When monoclinic nickel tungstate is calculated with HSE06 (remark: with a line 95% as strong at 557 cm⁻¹), the strongest infrared line in HSE06 is 749 cm⁻¹.

We ran HSE06 on Zn3BeS4 [I-42m] and found that its strongest infrared line in HSE06 is 504 cm⁻¹, its strength of the strongest infrared line in HSE06 is 1076 km/mol per formula unit, its strength per volume of all the infrared lines in HSE06 is 19.95 km/mol per Å³, its share of the strongest infrared line in the strength of all, in HSE06 is 37 % and its highest vibration at Γ, without the longitudinal shift, in HSE06 is 521 cm⁻¹.

We ran HSE06 on Sc4C3 [No. 220] (remark: with a line 97% as strong at 336 cm⁻¹) and found that its strongest infrared line in HSE06 is 494 cm⁻¹.

We ran HSE06 on K3Ni2F7 [I4/mmm] and found that its strongest infrared line in HSE06 is 421 cm⁻¹, its strength of the strongest infrared line in HSE06 is 696 km/mol per formula unit, its strength per volume of all the infrared lines in HSE06 is 13.17 km/mol per Å³, its share of the strongest infrared line in the strength of all, in HSE06 is 31 % and its highest vibration at Γ, without the longitudinal shift, in HSE06 is 446 cm⁻¹.

When CeCr(BO3)2 [No. 148] is calculated with HSE06, the strongest infrared line in HSE06 is 1243 cm⁻¹, the strength of the strongest infrared line in HSE06 is 5913 km/mol per formula unit, the strength per volume of all the infrared lines in HSE06 is 87.73 km/mol per Å³, the share of the strongest infrared line in the strength of all, in HSE06 is 62 % and the highest vibration at Γ, without the longitudinal shift, in HSE06 is 1270 cm⁻¹.

When Ba2Cu3O5 [No. 65] is calculated with HSE06, the strongest infrared line in HSE06 is 524 cm⁻¹, the strength of the strongest infrared line in HSE06 is 1553 km/mol per formula unit, the strength per volume of all the infrared lines in HSE06 is 39.82 km/mol per Å³, the share of the strongest infrared line in the strength of all, in HSE06 is 26 % and the highest vibration at Γ, without the longitudinal shift, in HSE06 is 593 cm⁻¹.

We ran HSE06 on MgAl2GeN4 [No. 121] and found that its strongest infrared line in HSE06 is 650 cm⁻¹, its strength of the strongest infrared line in HSE06 is 4198 km/mol per formula unit, its strength per volume of all the infrared lines in HSE06 is 87.37 km/mol per Å³, its share of the strongest infrared line in the strength of all, in HSE06 is 55 % and its highest vibration at Γ, without the longitudinal shift, in HSE06 is 751 cm⁻¹.